Calculated properties

InAlSb2 (P-4m2, #115), under uniaxial strain of +1.6% in the [001] direction by DFT (PBE) (remark: without LO-TO splitting) => highest-frequency Γ mode without LO–TO splitting 302 cm-1
EuH2 (Fm-3m) by DFT (PBEsol) => formation energy -0.63 eV/atom
AlBNP (P3m1, #156), -1% isotropic strain within the (0001) plane by DFT (PBEsol) => lowest optical phonon frequency at Γ (imaginary shown as negative) 179.1 cm-1
Mg3ZnO4 (P4/mmm, #123) by SevenNet-l3i5 (machine-learned potential) => Hill shear modulus 89.24 GPa, VRH-averaged elastic modulus E 222.9 GPa, energy per atom referenced to the R-3m structure -2.45 meV per atom, Poisson's ratio ν_H in the Hill approximation 0.249, longitudinal sound velocity v_l (polycrystalline) 7.891 km s⁻¹, transverse wave speed c_T in a polycrystalline solid 4.562 km s⁻¹
Ge3As4 (I-43d, #220) by DFT (PBE) (remark: doubtful: it includes the strain energy of another functional's geometry) => formation energy 0.18 eV/atom
Sn2Co (I4/mcm, #140) by DFT (PBE) => density of states within about 0.2 eV of the Fermi energy 0.491 states/eV per atom
Al4PAs3 (Pmm2, #25), -1.6% isotropic strain within the (001) plane by DFT (PBEsol) => m_e* 0.30 m_e
GaAlP2 (P3m1) by MACE-MPA-0 (machine-learned potential) => average volume per atom 20.9 Å³ per atom